EtNH2 adsorbed on α-quartz SiO2(0001) with 9.7 geminal silanols per nm², coverage 0.70 per nm², intact by r2SCAN+rVV10 (remark: this method missed its lab check) => adsorption energy (negative if bound) -0.80 eV